First-principles data

compound & symmetry & system & method & remark & result \\
\hline
LiPt$_{4}$Sc$_{5}$ & P4/mmm & - & PBEsol & - & D(E) averaged from about 0.2 eV below to about 0.2 eV above E$_{F}$ 0.697 states/eV per atom \\
MnPd$_{9}$Ta$_{2}$ & I4/mmm & I4/mmm order with 67% unlike pairs & r2SCAN & not the ground state & D(E) averaged from about 0.4 eV below to about 0.4 eV above E$_{F}$ 0.490 states/eV per atom; spin polarisation of the electronic states near the Fermi level 6.96 %; maximum spin magnetic moment on a single atom 4.425 μ_B; E − E(P4/mmm ordering) 10.61 meV atom⁻¹ \\
Mn4FeIr3 & I4/mmm & - & r2SCAN & - & second-order elastic constant C$_{13}$ 138.3 GPa; second-order elastic constant C$_{33}$ 271.9 GPa; second-order elastic constant C$_{44}$ 120.5 GPa; maximum spin magnetic moment on a single atom 3.627 μ_B; VRH Poisson's ratio 0.264; polycrystalline longitudinal sound velocity 4.823 km/s \\
In$_{3}$La$_{6}$PSe$_{2}$ & C2/m & - & r2SCAN & - & Debye characteristic temperature from elastic data 218.0 K \\
TiNb2Si2C5 & P3m1 & - & PET-OMat-S (machine-learned potential) & - & second-order elastic constant C$_{44}$ 23.39 GPa; VRH Poisson's ratio 0.365; polycrystalline longitudinal sound velocity 7.406 km/s; isotropic aggregate V$_{S}$ 3.418 km/s; Debye characteristic temperature from elastic data 492.2 K \\
C$_{18}$H$_{10}$Cl$_{2}$P$_{2}$O$_{4}$ & P2$_{1}$/c & - & rVV10 & - & lowest zone-center optical phonon frequency (negative if imaginary) 32.03 1/cm \\
Au$_{3}$MnTi$_{4}$ & P4/mmm & - & r2SCAN & - & D(E) averaged from about 0.2 eV below to about 0.2 eV above E$_{F}$ 0.679 states/eV per atom; spin polarisation of the electronic states near the Fermi level 6.08 %; maximum spin magnetic moment on a single atom 0.824 μ_B \\
Ta3Mo5 & Imm2 & at 8 GPa & PBEsol & - & D(E) averaged from about 0.2 eV below to about 0.2 eV above E$_{F}$ 0.473 states/eV per atom \\